First-principles data

NiSi (Pnma), titanium replacing nickel by PBEsol + defect scattering theory (remark: not checked against measurements) → direction-averaged residual resistivity per atomic percent in the dilute limit 43.1 μΩ cm per at.%
Si-for-Hf substitution at a (011)-plane 90° domain wall with head-to-tail polarization in the Pca2_1 phase of HfO2, b–c exchange twin via (a,c,b), q = 0, defect at x = 0.5, y = 0.5, z = 0 in the non-polar parent cell, areal defect density on the wall 1/(74 Å²) by LDA on r2SCAN+rVV10 geometries (remark: not checked against measurements; the wall slides freely from some places) → energy of attraction between the defect and the domain wall (negative if they repel) 0.709 eV
second transition state in the aqueous cleavage of the Zn-O bond of Zn(OH)(H2O)2-OIn(OH)2(H2O) (a cluster model of an oxide of In, Ga, Zn or Sn, such as IGZO or ITO) by oxalic acid, 3 further explicit waters, etchant at 1 mol/L, a path on which the metal first binds the new group; at this point: Zn-O forms by B3LYP-D4/C-PCM (remark: the vibrations don't confirm a saddle) → Zn(central)–O(leaving) bond length 1.960 Å, absolute value of the imaginary frequency 26 cm^-1, interatomic distance r(Zn-O) for the developing bond 2.978 Å, angle θ between the incipient bond and the bond to the leaving group (LG) 84 °
OH-terminated α-cristobalite SiO2(101) bearing 4.9 single Si–OH groups per square nanometer, surface O atom (bonded to H and Si, and to Ru of the adsorbate; level with the adsorbate-free surface's top heavy atom) beside the adsorbed product of the step O-H* + Ru(EtCp)(dmpd) → O-Ru(EtCp)* + Hdmpd (dmpd = 2,4-dimethylpentadienyl), areal coverage of 0.61 per square nanometer by PBEsol ΔSCF on r2SCAN+rVV10 geometries (remark: its lab check passed, but had no case like this; the product may have lower forms) → O 1s binding energy (referenced to the vacuum level of the adsorbate-free surface, calibrated to one measured line) 539.14 eV, binding energy offset of the oxygen 1s photoemission peak from the substrate's own peak 1.20 eV
GaN, osmium replacing gallium, net spin moment: 0 μB for charge +1, 1 μB for charge 0 by DD-r2SCAN → charge-state transition level (+/0) referenced to the VBM 3.05 eV, charge-state transition level (+/0) under the CBM 0.64 eV
distorted cubic TaN(100) without adsorbates, F atom (bonded to Ta of the surface; F-surface Ta 1.91 Å; one of 3 alike) of reacted hexafluorobutadiene (split into C4F2 (on N and Ta) and 4 × F (on Ta)), areal coverage of 0.65 per square nanometer by r2SCAN+rVV10 (remark: the thin slab distorts; the surface is metastable, as it has a lower form; other products may be lower) → vertical position with respect to the top non-H surface atom prior to adsorption 1.4 Å
aqueous cleavage of the B-O bond of B(OH)2-OSi(OH)3 (a cluster model of borosilicate glass) by HF with acetic acid, reactants plus 3 explicit H2O, preformed etchant complex conc. 1 M, associative mechanism by ωB97M-V/SMD//B3LYP-D4 (remark: this method missed its lab check) → reactant complex (RC) electronic energy relative to infinitely separated reactants -52.6 kJ mol⁻¹, ΔE‡_el (separated reactants → TS1, B-F bond formation) -30.0 kJ mol⁻¹, electronic energy of the first intermediate (adduct) relative to the separated reactants -49.7 kJ mol⁻¹, ΔE(TS2, H transfer) relative to separated reactants -47.2 kJ mol⁻¹, electronic energy of the second intermediate (adduct) relative to the isolated reactants -72.4 kJ mol⁻¹, relative electronic energy of TS3 (transfer of 2 H, separated reactants = 0) -31.8 kJ mol⁻¹
ordered Hf0.5Zr0.5O2 (Pc), pair made of fluorine replacing oxygen and hydrogen in an interstitial position, polar orthorhombic phase, Hf and Zr in alternate (001) planes, charge 0, at a 3-fold site of O, C1 symmetry, local vibrational mode: the highest of 3 by HSE06 at r2SCAN's lattice → harmonic vibrational frequency (96-site supercell, single k-point) 1542 cm^-1
interstitial H at the coincidence interface of tetragonal MoSi2(110) with TiN(001), 1.06 nm² of interface per solute atom, surface cell ratio 6:12, relative rotation 1.7°, residual TiN strain 2.7% / -3.8% by r2SCAN (remark: this method missed its lab check; an idealized interface, with no sites tried inside the TiN) → Rice-Wang change in work of separation per solute atom, solute on the MoSi2 fracture surface (negative if embrittling) -0.50 eV, shift in the work of separation per unit interface area due to segregation, for cleavage leaving the solute on MoSi2 -0.08 J/m^2
polar orthorhombic (Pca21) ZrO2, (011)-oriented film, -2% biaxial strain by r2SCAN+rVV10 → cell volume normalized per cation site 33.17 Å^3, avg. polar displacement of anions vs. ideal fluorite lattice sites 0.301 Å, average in-plane normal stress, (σ1 + σ2)/2, tension positive -7.7 GPa
the Si adatom on Si-terminated A15 Mo3Si(111), ideal cut, lowest-energy termination by PBEsol (remark: the same calculation in r2SCAN missed its lab check on pure metals' adatoms; a lower path may exist; this ideal face wouldn't be stable in equilibrium) → Em 1.34 eV
amorphous In-Ga-Zn oxide (In:Ga:Zn = 1:1:2), O atom (neighbours Zn at 1.91 Å (which has 4 O), Zn at 1.92 Å (5 O), In at 2.14 Å (6 O)), defect-free, quenched sample 4, 1 eV broadening, energy scale calibrated to ZnO's measured peak by LAK with a full core hole on r2SCAN geometries (remark: such values missed their lab check; a learned potential made the glass) → oxygen K-edge photoabsorption onset (defined by σ reaching 0.25 Mb) 531.33 eV, centroid energy of the O K-edge absorption spectrum between 528 and 548 eV 538.38 eV, O K-edge XANES peak energy (peak 1 of 2) 533.1 eV, energy of the 2nd of 2 maxima in the oxygen K-edge X-ray absorption spectrum 539.7 eV
Ge on In's site near the interface of amorphous Al2O3 on bixbyite In2O3(001), 3.7 Å into the bixbyite In2O3 from interface 1 by r2SCAN (remark: one site in one model; shallow levels aren't counted) → charge state stable throughout the bixbyite In2O3 bandgap 1 e
clean Ge(001)-(2×1), reaction GaCl3(g) → GaCl2* + Cl* (dissociative adsorption; the two halves go to opposite ends of two neighbouring dimers) at whichever two nearby dimer atoms give the lowest path (bare Ge and bare Ge), surface cell area 2.56 nm² by RPBE//r2SCAN+rVV10 (remark: r2SCAN+rVV10 missed its lab check on barriers; a higher saddle may lie on the way; a lower path may exist) → activation energy with respect to the adsorbed reactant 0.50 eV, ETS relative to separated reactants -0.67 eV
monoclinic HfO2, iron in an interstitial position, charge +3, spin 3/2, about Ci symmetry, nucleus: Fe with 4 O at 1.81 to 1.85 Å and 2 Hf at 2.58 to 2.59 Å, part of the defect and with the most spin by PBEsol on HSE06 geometries (remark: transition-metal guests' couplings missed their lab check; the orbital term is left out, and may be large) → isotropic component of the ⁵⁷Fe A tensor 4.05 MHz, anisotropic ⁵⁷Fe hyperfine coupling constant b (A∥ = a + 2b) -4.86 MHz
amorphous form of InGaZnO4, O atom (bonded to 1 In and 2 Zn; 3.50 Å from the defect) at an O vacancy (charge +2; the missing O was bonded to 2 In and 1 Zn; nearest metals Zn at 2.0 Å, In at 2.1 Å, In at 2.3 Å, Zn at 2.7 Å and Zn at 3.1 Å) by r2SCAN (remark: such values missed their lab check; a learned potential made the glass) → ¹⁷O NMR quadrupolar coupling parameter C_Q 4.31 MHz, asymmetry parameter η of the electric field gradient tensor 0.26
vacancy-compensated Be-doped zinc-blende Al0.67Sc0.33N (18.8% of cation sites substituted, 6.25% of N sites vacant), no applied stress, one SQS realization with cell contents Al23Sc16Be9N45 by HSE06 on r2SCAN+rVV10 geometries (remark: this method missed its lab check) → computed Eg (counting any defect levels) 2.82 eV
amorphous phase of In-Ga-Zn-O with 3:1:2 cation stoichiometry, O atom (neighbours Ga at 1.90 Å (which has 5 O), In at 2.04 Å (5 O), In at 2.20 Å (6 O)), defect-free, melt-quenched sample 2, broadened by 1 eV, energy scale aligned to the experimental peak of ZnO by r2SCAN with half a core hole (remark: such values missed their lab check; a learned potential made the glass) → oxygen K-edge photoabsorption onset (defined by σ reaching 0.25 Mb) 531.52 eV, centroid energy of the O K-edge absorption spectrum between 528 and 548 eV 538.45 eV, energy of the absorption maximum in the single-peaked O K-edge spectrum 538.1 eV
clean Cu(111), reaction RuO4 → RuO3* + O* at a full inhibitor layer of ethanol (bound by EtOH → C2H5O* + ½ H2; 4.7 per nm²), 1.48 nm² surface unit cell by optB88-vdW//r2SCAN+rVV10 (remark: not checked against measurements; from a constrained structure, not a true saddle; the inhibitors move aside, over an unknown barrier) → ETS relative to the separated reactants -2.42 eV, energy barrier with respect to the adsorbed state 0.09 eV, shift of the transition-state energy by the inhibitor, inhibited less uninhibited surface, each at its best site -0.53 eV
cleavage of fluorine from surface-bound AlF2, with AlF and F both staying adsorbed, on Al3Ti(110) terminated by aluminum by r2SCAN+rVV10//rev-vdW-DF2 (remark: this method puts whole depositions too far uphill) → reaction energy at infinite separation of the adsorbed species 0.59 eV
ScAl7N8 (Cm), Cl on N's site, an ordered alloy, on the 2a site with 4 Al neighbours at a mean 1.94 Å, with the pure elements as reservoirs by HSE06 (remark: not converged with the cell's size; not checked against measurements) → E_form at the VBM (q = -1) 11.38 eV
Zn6 cluster adsorbed on Si(111) with 1 ML H (H to top Si atom ratio of 1:1), not reacted with the substrate by PBEsol (remark: the same calculation in r2SCAN+rVV10 missed its lab check; a larger cell may hold a lower, longer shape; rests on an intact structure that is metastable against reacting with the surface) → energy of the heaped or upright form less the flat-lying form -0.08 eV
β-Si3N4 (P63/m), pair made of phosphorus replacing silicon and a nitrogen monovacancy, charge -3, spin 1/2, on the N site with 3 Si at a mean 1.74 Å, about Cs symmetry, nucleus: Si with 3 N at 1.75 to 1.77 Å and 1 P at 2.16 Å, 2.16 Å from the atom with the most spin, mean of 2 alike by HSE06 (remark: its atoms moved far from the named sites; the isotropic part lacks core polarization) → isotropic hyperfine interaction with the ²⁹Si nucleus 4.93 MHz, anisotropic ²⁹Si hyperfine constant b (A∥ = a + 2b) -3.93 MHz
bare Ru(0001), C atom (in C12H13Ru; bonded to 2 C and Ru, and to Ru of the surface) of reacted (benzene)(1,3-cyclohexadiene)ruthenium (split into C12H13Ru (on Ru) and H (on Ru)), coverage 0.99 per nm² by r2SCAN on r2SCAN+rVV10 geometries (remark: other products may be lower) → ground-state QTAIM charge of C -0.21 e, Bader charge of C with the core hole (hole charge included) -1.13 e, adsorbate Bader electron gain in the core-hole state (overstates charge transfer) 0.90
gas-phase reaction PtCl4⁻ → PtCl3 + Cl⁻ by ωB97M-V//ωB97X-D3(BJ) (remark: not checked against measurements) → dissociation energy (T = 0 K) 3.42 eV
RuO2(110)-supported Ru_6 cluster (bare support), not reacted with the substrate by r2SCAN+rVV10 (remark: this method missed its lab check; the slab's magnetism may be an artefact) → energy of the heaped or upright form less the flat-lying form -0.69 eV
bilayer HfS2 in antiparallel alignment as it slides from the AbC AcB to the AbC BaC configuration, out-of-plane pressure of 4 GPa, stacking labeled bottom to top, anions in uppercase by optB86b-vdW (remark: not checked against measurements; sensitive to the choice of valence shells) → sliding energy barrier 33.00 meV per unit cell, area-normalized sliding barrier 2.920 meV/Å², τ_max for interlayer sliding 701 MPa
Σ9 (552)/(-1-12)[1-10] asymmetric tilt grain boundary in bcc Nb by r2SCAN → largest interstitial void radius, measured to the nearest nucleus 2.13 Å
one added water molecule (whole or as two hydroxyls) in amorphous In-Zn oxide (In:Zn = 5:1), at a site beside a void where it rests at charge 0 as two hydroxyls, with O bonded to In at 2.12 Å, In at 2.12 Å, In at 2.19 Å, and O bonded to Zn at 2.13 Å, Zn at 2.15 Å, In at 2.16 Å, Fermi level at the conduction band minimum, against water vapour by HSE06 (relaxed in HSE06) (remark: a learned potential made the glass; not checked against measurements, and a related check on crystals missed; without dispersion; one site in one model) → defect formation energy E^f[X^q] for q = 0 -1.52 eV
gadolinium–scandium co-doped tetragonal ZrO2 (P42/nmc), on 6.25% and 6.25% of cation sites respectively, with 3.12% of O sites vacant as compensation, no applied stress, one SQS realization with cell contents Zr28Gd2Sc2O62 by HSE06 on r2SCAN+rVV10 geometries (remark: not checked against measurements; 4f levels left out) → computed Eg (counting any defect levels) 5.56 eV
amorphous form of Ga2O3, Ga atom (bonded to 5 O; 2.19 Å from the defect) at an O vacancy (charge +2; the missing O was bonded to 3 Ga; nearest metals Ga at 1.8 Å, Ga at 2.2 Å, Ga at 2.4 Å, Ga at 2.4 Å and Ga at 3.2 Å) by LAK on r2SCAN geometries (remark: such values missed their lab check; a learned potential made the glass; includes a lasting rearrangement of the glass; the sign means little, as η is near 1) → ⁷¹Ga NMR quadrupolar coupling parameter C_Q 10.4 MHz
clean Mo(110), reaction Mo(CO)6 → Mo(CO)5* + CO* at a full inhibitor layer of butanal (bound by butanal → C4H7O* + ½ H2; 5.9 per nm²), less one molecule per cell,, at a gas pressure of 10 Pa, in a 1.54 nm² simulation cell by transition-state theory on optB88-vdW//r2SCAN+rVV10 (remark: not checked against measurements; with estimated vibrations) → Ea(from adsorbed state, 250 °C) in the Arrhenius rate law 1.73 eV, log10 k_fwd (k_fwd in s⁻¹, adsorbed reactant) at 250 °C -7.7, lg(k_rev/s⁻¹), T = 250 °C -6.0, log10 of the reaction probability per surface collision at 250 °C -19.9